## clean Ir(111) surface, surface Ir atom (bonded to 9 Ir, and to Ga of the adsorbate; level with the adsorbate-free surface's top heavy atom; one of 3 alike) beside reacted GaMe3 (split into CH3Ga (on Ir) and 2 × CH3 (on Ir)), adsorption density 0.98 nm⁻²
r²SCAN on r²SCAN+rVV10 geometries results
remark: other products may be lower
Bader charge of Ir (ground state): -0.22 e
Bader charge of Ir (with the core hole, counting its charge): -0.35 e